Calculations on RuWCo2 (Pmm2) (1 + 1 superlattice) with PET-OMat-S (machine-learned potential) yield a bulk modulus of 260 GPa. With TASK, we obtain for Pd₆SeS (Amm2) (1/1 superlattice) a density of states within about 0.4 eV of the Fermi level of 0.477 states/eV per atom. With r2SCAN, we obtain for PtCoLa (Imma) a net magnetic moment of 0.43 μB/atom. Calculations on AlB₂ (aluminium diboride) (P6/mmm) with HSE06 yield a calculated band gap of 0.00 eV. Calculations on Ru₃WTi₂Ta₂ (P4/mmm) (4/4 superlattice) with OFR2 yield a formation energy of -0.43 eV/atom. With r2SCAN, we obtain for CaBaSi₄ (P6/mmm) (2/2 superlattice) a calculated band gap of 0.00 eV. With PBEsol+DMFT, we obtain for Ag₃Ti (Pmmn) a largest lasting moment of a d shell in the paramagnet of 0.539 μB, a largest instantaneous moment of a d shell of 1.794 μB and a mass enhancement of the quasiparticles of 1.440. Calculations on GaZnPO (Pmc2₁) with HSE06 (remark: doubtful: it includes the strain energy of another functional's geometry) yield a formation energy of -0.82 eV/atom. With r2SCAN+D4, we obtain for AlMgGa₂Zn₄ (C2/m) (1/1 superlattice) a density of states within about 0.4 eV of the Fermi level of 0.281 states/eV per atom. With PET-OMat-S (machine-learned potential), we obtain for Ru2Co2Cu2AlGa (P4mm) (1 + 1 superlattice) a bulk modulus of 173 GPa. With mBEEF, we obtain for AgPtCu2 (P2/m) (1 + 1 superlattice) (remark: doubtful: it includes the strain energy of another functional's geometry) a formation energy of -0.01 eV/atom. With vdW-DF, we obtain for eta-diiron carbide (remark: doubtful: it includes the strain energy of another functional's geometry) a formation energy of 0.10 eV/atom. As measured, Fe2C (phase not stated) has a formation enthalpy of 20.6 kJ/mol (298 K). With PET-OMat-S (machine-learned potential), we obtain for SnMgSe₂ (P4/nmm) (2/2 superlattice) a volume of 24.9 Å³/atom. Calculations on Ti₂SeS (P-6m2) (4/4 superlattice) with PET-OMat-S (machine-learned potential) yield a volume of 16.1 Å³/atom. With MACE-MPA-0 (machine-learned potential), we obtain for Ti2Ni3 (I4/mmm) a shear modulus (Hill average) of 30.96 GPa, a Young's modulus (Hill average) of 86.25 GPa, an elastic constant C11 of 156.4 GPa, an elastic constant C12 of 152.0 GPa, an elastic constant C13 of 96.82 GPa and an elastic constant C33 of 204.2 GPa. With PBEsol0, we obtain for LiEuTeF (P4/nmm) a calculated band gap of 3.11 eV. Calculations on Ni₃Fe₂Ca (P6/mmm) with SevenNet-0 (machine-learned potential) yield a bulk modulus of 126 GPa. With HSE06, we obtain for Zn2TeSe (I-42d) a density of 5.404 g/cm³, a mean distance to the nearest neighbour of 2.525 Å, a lattice constant a of 5.920 Å, a lattice constant c of 11.83 Å and a mean distance from Te to its 4 nearest neighbours of 2.646 Å. With r2SCAN-L, we obtain for CrB-type vanadium monoboride (Cmcm) a calculated band gap of 0.00 eV. In the lab, it shows a band gap of 0 eV (metallic, no gap). With PBEsol, we obtain for FeAlAgCuS₄ (P2) (2/2 superlattice) (remark: not the ground state) a net magnetic moment of 0.56 μB/atom. With HSE06, we obtain for Zn₂Ni₂SrBaSi₂Ge₂ (P2) (2/2 superlattice) a calculated band gap of 0.00 eV. With PBEsol, we obtain for PdPtCo₂Si₂ (P-4m2) a density of states within about 0.4 eV of the Fermi level of 0.644 states/eV per atom. With DD-RSH-CAM, we obtain for lime (CaO) a calculated band gap of 6.98 eV. In experiments on it, the band gap is 7.0 eV (NaCl type, approximate value). Calculations on PbSrBr (R-3m) with PBEsol yield a calculated band gap of 0.00 eV. Calculations on MnPtNi6 (P4/mmm) (2 + 2 superlattice) with PBEsol yield a density of states within about 0.4 eV of the Fermi level of 1.345 states/eV per atom, a spin polarisation near the Fermi level of -20.29 %, a largest spin moment on one atom of 3.149 μB and an orbital moment of the most magnetic element of 0.009 μB. With SevenNet-0+D3(BJ) (machine-learned potential), we obtain for MoWAs₂Br₂ (P3m1) (remark: doubtful: it relaxed to a cell whose proportions differ from the given one's by over 8%) a formation energy of -0.30 eV/atom. With LDA, we obtain for VHfW₂S₈ (Pma2) (2/2 superlattice) a calculated band gap of 0.00 eV. Calculations on Hf₃Zr₃GeBi₂ (P-6) (1/1 superlattice) with PET-MAD-S 1.6 (machine-learned potential) yield a formation energy of -0.37 eV/atom. Calculations on Ag₂RhRuW₄ (P4/mmm) (1/1 superlattice) with rVV10 yield a density of states within about 0.4 eV of the Fermi level of 0.786 states/eV per atom. With SCAN+rVV10, we obtain for SnSiO₄ (I-4m2) (remark: doubtful: it includes the strain energy of another functional's geometry) a formation energy of -2.22 eV/atom. Calculations on AlReSi (P4/nmm) with SCAN (remark: doubtful: it includes the strain energy of another functional's geometry) yield a formation energy of -0.53 eV/atom. With r2SCAN, we obtain for Nb2CoIrNi8 (Pmn21) (2 + 2 superlattice) a net magnetic moment of 0.33 μB/atom.